DFT results

crystal	space group	system	functional	remark	result
Br4FeMn	-	two-dimensional structure, uniaxially strained in-plane by +4%, normal to a shortest lattice vector, remaining dimensions unchanged	RPBE	doubtful: it includes the strain energy of another functional's geometry	strain energy -13.60 meV/atom
orthorhombic HfNiSi2	#31	under uniaxial strain of +1.5% in the [100] direction	MACE-MPA-0 (machine-learned potential)	-	strain energy 1.541 meV/atom; uniaxial tensile stress (negative in compression) 2.287 GPa
rhombohedral MgNiO2	#166	under biaxial strain of -1.2% in the (0001) plane	MACE-MPA-0 (machine-learned potential)	-	strain energy 3.300 meV/atom; mean in-plane normal stress in the tension-positive convention -4.599 GPa
rhombohedral AlGaO3	#148	under uniaxial strain of -3% in the [11-20] direction, other dimensions fixed	PBE	-	strain energy 10.99 meV/atom; uniaxial tensile stress (negative in compression) -12.81 GPa
orthorhombic C5NNb8	#65	under biaxial strain of -1% in the (010) plane	PET-OMat-S (machine-learned potential)	-	strain energy 4.447 meV/atom; mean in-plane normal stress in the tension-positive convention -5.804 GPa
monoclinic ordered Ba0.5Sr0.5TiO3	#8	under biaxial strain of -1% in the (001) plane	rigid-ion Morse (force field)	doubtful	strain energy 1.811 meV/atom; mean in-plane normal stress in the tension-positive convention -2.404 GPa
YScAlN3	P3m1	+2.4% uniaxial strain along [1-100]	PBE	-	strain energy 5.121 meV/atom; uniaxial tensile stress (negative in compression) 5.665 GPa
rhombohedral dicesium oxide	#166	under uniaxial strain of +3% in the [1-100] direction, other dimensions fixed	PBE	-	strain energy 1.610 meV/atom; uniaxial tensile stress (negative in compression) 0.498 GPa
GaB2N2As	Cm	+1.2% biaxial strain in the (001) plane	LDA	-	strain energy 3.325 meV/atom; mean in-plane normal stress in the tension-positive convention 4.627 GPa
monoclinic ordered Zr0.5Ti0.5Si2	#12	under biaxial strain of -1.6% in the (100) plane	PET-MAD-S 1.6 (machine-learned potential)	-	strain energy 7.579 meV/atom; mean in-plane normal stress in the tension-positive convention -5.014 GPa
delafossite CoO2Pd	#166	under biaxial strain of +1% in the (0001) plane	PET-OMAD-S (machine-learned potential)	-	strain energy 2.483 meV/atom; mean in-plane normal stress in the tension-positive convention 3.870 GPa
CaHgOS	P63mc	-1.6% biaxial strain in the (0001) plane	r2SCAN	-	strain energy 3.729 meV/atom; mean in-plane normal stress in the tension-positive convention -1.914 GPa
trigonal ordered InP0.5As0.5	#156	under uniaxial strain of -1% in the [0001] direction	LDA	-	strain energy 0.841 meV/atom; uniaxial tensile stress (negative in compression) -1.063 GPa
L12 Ir3Ta	-	under biaxial strain of +0.75% in the (001) plane	CHGNet 0.3.0 (machine-learned potential)	-	strain energy 0.834 meV/atom; mean in-plane normal stress in the tension-positive convention 1.139 GPa
stishovite (SiO2)	P42/mnm	+0.75% shear strain between [110] and [001]	PBEsol	-	strain energy 0.329 meV/atom; shear stress component 1.811 GPa
monoclinic BaS2Sn	#14	+3% biaxial (010) strain at constant perpendicular cell length	LDA	doubtful	strain energy 13.99 meV/atom
orthorhombic O2PtS2Sr2	#44	under uniaxial strain of +0.5% in the [001] direction	PBE	-	strain energy 0.180 meV/atom; uniaxial tensile stress (negative in compression) 0.744 GPa
monoclinic CO8Si2Sn	#5	under biaxial strain of -1.5% in the (001) plane	PBE	-	strain energy 1.530 meV/atom; mean in-plane normal stress in the tension-positive convention -0.934 GPa
Sn3Ge4Si3	Cm	-0.8% biaxial strain in the (100) plane	PBE	-	strain energy 1.455 meV/atom; mean in-plane normal stress in the tension-positive convention -1.030 GPa
tetragonal ordered In0.2Ga0.4Al0.4As	#119	under biaxial strain of +3% in the (001) plane	PBEsol	-	strain energy 12.25 meV/atom; mean in-plane normal stress in the tension-positive convention 2.721 GPa
trigonal AsCd2I	#156	+1.5% [0001]/[1-100] shear strain	PBE+D3(BJ)	-	strain energy 0.046 meV/atom; shear stress component 0.029 GPa
GeSnO4	Cmmm	+3% uniaxial strain along [010]	LDA	-	strain energy 11.26 meV/atom; uniaxial tensile stress (negative in compression) 11.17 GPa
hexagonal CuLiNa2Se2	#187	under biaxial strain of +1% in the (0001) plane	r2SCAN	-	strain energy 1.493 meV/atom; mean in-plane normal stress in the tension-positive convention 1.179 GPa
tin(II) oxide	-	two-dimensional structure, uniaxial ε = +4% along the shortest lattice translation	PBEsol	-	strain energy -0.811 meV/atom; in-plane uniaxial stress (+ tensile, − compressive) -0.152 N/m